Within GGA-PBEsol, quaternary Heusler MnRhCoSn(1 1 0) (d_slab = 8.6 Å) is found to have a mean nearest-neighbour distance of 2.542 Å, a slab thickness between the outermost nuclei of 6.876 Å and a smallest interatomic separation of 2.441 Å.
Within r²SCAN, In3B2PAs4(0 1 0) in Imm2 (d_slab = 7.6 Å) is found to have a mean nearest-neighbour distance of 2.294 Å, a slab thickness between the outermost nuclei of 6.707 Å and a smallest interatomic separation of 2.037 Å.